Simulation summary

carbon (Fd3̄m, #227), nearest-neighbor Be_C–Vac_C pair, charge -1, spin 1/2, about Cs symmetry, nucleus: C with 3 C at 1.51 to 1.53 Å, 2.69 Å from the atom with the most spin, mean of 2 alike; r²SCAN on HSE06 geometries; local spin population from Voronoi analysis: 0.148 electrons
gallium zinc oxide (amorphous, 1 Ga per 1 Zn), Ga atom (bonded to 4 O; 3.73 Å from the defect) at an O vacancy (charge +2; the missing O was bonded to 2 Ga and 1 Zn; nearest metals Zn at 2.1 Å, Ga at 2.1 Å, Ga at 2.5 Å, Ga at 3.1 Å and Ga at 3.7 Å); LAK on r²SCAN geometries (remark: such values missed their lab check; a learned potential made the glass; includes a lasting rearrangement of the glass); C_Q (e²qQ/h) of ⁷¹Ga: -14.0 MHz
interstitial H in amorphous In-Sn oxide (In:Sn = 5:1), charge -1, with H bonded to Sn at 1.80 Å, In at 2.40 Å, and 2.67 Å from the nearest O; r²SCAN (remark: a learned potential made the glass; this method's wavenumbers just missed their lab check); highest H vibrational frequency in the harmonic approximation: 1554 1/cm; net charge on H by Bader partitioning: -0.45 e
aqueous-phase H₂F₃⁻ attack cleaving the B–O linkage of a B(OH)F-OSi(OH)₃ cluster representing borosilicate glass, 3 additional explicit water molecules, 1 M etchant, associative mechanism; LC-ωPBE-D3(BJ)/SMD//B3LYP-D4 (remark: this method missed its lab check); G_rel of the reactant complex (RC) at 25 °C, with the infinitely separated reactants set to zero: 15.8 kJ mol⁻¹; free energy of TS1 with respect to the isolated reactants at 25 °C (B–F formation with 2 H transfers): 31.4 kJ mol⁻¹; free energy ΔG of the reaction intermediate referenced to infinitely separated reactants (adduct, 25 °C): -20.2 kJ mol⁻¹; Gibbs free energy change from the separated reactants to the product complex at 25 °C: -15.3 kJ mol⁻¹
reaction HfH(NH2)(Cp)* → Hf(NH2)(Cp)* + H* on Hf/N-terminated HfN(100); optB88-vdW//rev-vdW-DF2 (remark: this method puts whole depositions too far uphill); reaction energy at infinite separation of the adsorbed species: 0.54 eV
the aqueous cleavage of the B-O bond of B(OH)2-OSi(OH)3 (a cluster model of borosilicate glass) by OH⁻, no further explicit waters, etchant at 1 mol/L, associative path; ωB97M-V/SMD//B3LYP-D4 (remark: this method missed its lab check; with so few waters the separated reactants lie too high, so the etchant seems too reactive); electronic energy of the reactant complex relative to the isolated reactants: -106.2 kJ mol⁻¹; relative electronic energy of TS1 (B–O formation and H transfer, separated reactants set to zero): -70.2 kJ mol⁻¹; electronic energy of INT (adduct) relative to infinitely separated reactants: -117.5 kJ mol⁻¹; relative electronic energy of TS2 (B-O scission, separated reactants as zero): -62.9 kJ mol⁻¹; electronic energy of the post-reaction complex with respect to the separated reactants: -104.7 kJ mol⁻¹
Fe-doped layered hexagonal AlN (4.17% of cation sites, layers held flat), σ = 0, single SQS configuration, Al₄₆Fe₂N₄₈; r²SCAN (remark: the same calculation in HSE06 missed its lab check); calculated energy gap (counting any defect levels): 1.32 eV
Se vacancy with added O near the interface of amorphous Al₂O₃ on monolayer WSe₂, defect depth 1.6 Å from interface 1, host monolayer WSe₂; HSE06+D3(BJ) (remark: one site in one model; includes a wider rearrangement of the stack; an unsure charge correction; this method missed its lab check); ε(0/-2) − E_VBM (monolayer WSe₂): 1.61 eV
amorphous phase of In-Ga-Zn-O with 3:1:1 cation stoichiometry, O atom (bonded to 3 In at 2.07 to 2.10 Å), defect-free, melt-quenched sample 5; HSE06 on r²SCAN geometries (remark: such values missed their lab check; a learned potential made the glass); ¹⁷O quadrupole coupling constant (C_Q): 4.16 MHz
gas-phase dissociative electron attachment e⁻ + Cr(C2Me2)(CO)4 → Cr(C2Me2)(CO)3⁻ + CO, C2Me2: 2-butyne; PBE0-D3(BJ)//ωB97X-D3(BJ) (remark: not checked against measurements; the double hybrid and the other functionals disagree); 0 K thermochemical threshold energy: 0.02 eV
Al₂O₃/Si(001), O atom (bonded to 3 Al at 1.87 to 1.90 Å; 5.0 Å from the defect's centre; 4.5 Å into the amorphous Al2O3 from the other interface) at an O vacancy (charge +2; 6.7 Å into the amorphous Al2O3 from the interface) in a stack; HSE06 ΔSCF (remark: atoms' shifts narrowly missed their lab check; one small model of the interface; includes a wider rearrangement of the stack; atoms move off their sites); ΔBE(O 1s) vs. the interior mean of defect-free amorphous Al₂O₃: 0.83 eV
amorphous phase of In-Ga-Zn-O with 5:1:6 cation stoichiometry, In atom (bonded to 6 O at 2.10 to 2.27 Å), defect-free, melt-quenched sample 6; r²SCAN (remark: such values missed their lab check, which had only other elements; a learned potential made the glass); ¹¹⁵In quadrupolar coupling constant C_Q: -63 MHz; electric-field-gradient (EFG) asymmetry η: 0.07
ClF3 adsorbed on a free monolayer of h-BN, coverage 0.74 per nm², intact; r²SCAN+rVV10; net charge of the adsorbed species by Bader partitioning: -0.14 e; vacuum-level change caused by the adsorbate: 0.48 eV
gas-phase dissociative electron attachment e⁻ + BMe2(Me-amd) → BMe(Me-amd) + CH3⁻, Me-amd: N,N'-dimethylacetamidinato; r²SCAN-D4//ωB97X-D3(BJ) (remark: not checked against measurements); 0 K thermochemical threshold energy: 3.28 eV
6-cation-layer unsupported (101) slab of anatase TiO₂ (space group I41/amd), bare 2×1 supercell of 39 Å² with 1 Hf substituting for Ti, dopants in the surface cation layer; r²SCAN+rVV10 (remark: not checked against measurements; the k-mesh can miss a band edge); ionization potential (IP) at the face nearest the dopants: 7.85 eV; ionization potential on the side away from the dopants: 7.70 eV; dopant-side electron affinity: 5.23 eV; electron affinity (EA) at the face farther from the dopants: 5.08 eV; calculated energy gap (counting any surface states): 2.62 eV
Ta₂AlC (P6₃/mmc, #194), Re hopping between interstitial positions; optB86b-vdW on r²SCAN geometries (remark: not checked against measurements); migration barrier within the (001) plane: 1.13 eV; E_m (3D), upper bound: 8.53 eV; dissolution energy of Re at the rate-limiting saddle point (reference: bulk rhenium): 3.36 eV